A neutral V(Pt) center in CdI2-type platinum(IV) selenide (Pt-rich limit, 27-atom supercell) was studied in PET-OMat-S (machine-learned potential) (remark: doubtful: it includes the strain energy of another functional's geometry), where its energy of formation equals 2.04 eV. Within DFT (PBE), a (100)-oriented LaSi2TaO8 surface [I-4m2] (3.4 Å thick film) (remark: doubtful: it includes the strain energy of another functional's geometry) is found to have a surface formation energy of 0.75 J m⁻². A neutral V(O) center (next to 1 Nb and 1 Ta) in K2TaNbO6 [P4/mmm] (30-atom supercell, referenced to the pure elements) was studied in DFT (PBE) (remark: doubtful: it includes the strain energy of another functional's geometry), where its energy of formation equals 5.60 eV. Within DFT (r2SCAN), a (11-20)-oriented PbCdSSe surface [R3m] (8.5 Å thick film) is found to have an E_vac − E_VBM of 5.50 eV.